Computed values

formula; case; method; remark; result
(101) face of α-cristobalite (SiO2) bearing 4.9 single silanols (≡Si–OH) per square nanometre; "reaction O-SiH2(NEt2)* + NH2 → O-SiH2(NEtCHMe)* + NH3 (hydrogen abstraction by a radical; following O-H* + SiH2(NEt2)2 → O-SiH2(NEt2)* + HNEt2; the grafted Si is bonded to one O of the surface), 1.63 nm² surface cell"; r²SCAN+rVV10; charges from the smooth valence density; "Bader charge of the reacting C atom at the transition state 0.24 e; Bader charge of the reacting H atom at the transition state 0.19 e; Bader charge of the reacting N atom at the transition state -0.97 e"
amorphous InGaZnO4 (a-InGaZnO4); "O atom (bonded to 2 In, 1 Ga and 1 Zn; 2.84 Å from the defect) at an O vacancy holding one H (charge -1; as H on metal; the missing O was bonded to 3 In and 1 Zn; nearest metals In at 2.1 Å, Zn at 2.3 Å, In at 2.5 Å, In at 2.8 Å and Ga at 3.0 Å)"; r2SCAN; "such values missed their lab check; a learned potential made the glass; it may ionize in a larger cell; metals trap two of the electrons, and in HSE06 such forms are almost never as stable as charge +1; includes a lasting rearrangement of the glass"; "quadrupole coupling C_Q of ¹⁷O 2.19 MHz; field-gradient asymmetry η 0.20"
hydroxyl-covered monoclinic HfO2(-111) with OH densities of 2.3 nm⁻² (terminal) and 2.3 nm⁻² (bridging); P atom (bonded to 3 O and C) of intact adsorbed BuPO3H2, adsorbate coverage of 0.76 per nm²; r²SCAN+rVV10; at best metastable, as a reacted form is lower; "shortest bond length P-O 1.51 Å; longest bond length P-O 1.56 Å; bond length P-C 1.79 Å; height above the adsorbate-free surface's top heavy atom 1.6 Å"
amorphous In-Ga-Zn oxide (In:Ga:Zn = 3:2:1); "O atom (bonded to 3 In and 1 Ga; 3.86 Å from the defect) at an O vacancy (charge +2; the missing O was bonded to 4 In; nearest metals In at 2.4 Å, In at 2.6 Å, In at 2.6 Å, In at 2.7 Å and Ga at 3.8 Å)"; r2SCAN; "such values missed their lab check; a learned potential made the glass"; "quadrupole coupling C_Q of ¹⁷O -2.71 MHz; field-gradient asymmetry η 0.57"